(010)-oriented GeN₂OSi surface (Cc), 8.5 Å film; HSE; electron affinity 3.5 eV
beryllium diphosphide (BeP₂) (P4₁2₁2), (001) face, 8.5 Å film; MS2; electron affinity 4.0 eV
(11-20)-oriented Cl₆MnSnTl₂ surface (R-3), 11.1 Å film; HSE12 (remark: not the ground state); electron affinity 2.8 eV
Hf₂Pt₃S₇Se₃, two-dimensional structure; BEEF-vdW (remark: doubtful); electron affinity 4.9 eV
lead metastannate (PbSnO₃) (R-3), (11-20) face, 8.2 Å film; r²SCAN+rVV10; electron affinity 3.5 eV
InAl2P2As (I-4m2), (100) surface, 4.0 Å film; GGA-PBEsol; electron affinity 3.7 eV
(11-20)-oriented O₄PuSr surface (R-3m), 3.9 Å film; r²SCAN; electron affinity 3.4 eV
SnGe2 (Imma), (110) surface, 9.9 Å film, hydrogen-capped; vdW-DF3-opt2; electron affinity 3.9 eV
STeW (Pmma), two-dimensional structure, 2 layers; HSE12; electron affinity 3.5 eV
(110)-oriented La₂OSe₂ surface (Cmc2₁), 12.0 Å film; optPBE-vdW; electron affinity 3.6 eV
GeS₂Se₂Sn (P2₁/m), two-dimensional structure, 4 layers; DFT-LDA; electron affinity 5.7 eV
(010)-oriented CaPb₂Te₃ surface (Immm), 6.4 Å film; HSE; electron affinity 2.9 eV